First-principles data

Calculations on Ta5NiSi2 (I4/mcm) with DFT-r2SCAN yield a volume of 15.6 Å^3/atom.